Simulation summary

Calculations on Hf4InAl [No. 12] with DFT-r2SCAN yield a zz component of the In electric-field-gradient tensor in its principal axis system of 13.4 ×10²¹ V/m², an asymmetry parameter of the electric field gradient at In of 0.48, an absolute value of eQV_zz/h at the indium nucleus of 251 MHz, a frequency of the uppermost In NQR line of 41.0 MHz, a zz component of the Al electric-field-gradient tensor in its principal axis system of -2.21 ×10²¹ V/m² and an asymmetry parameter of the electric field gradient at Al of 0.91.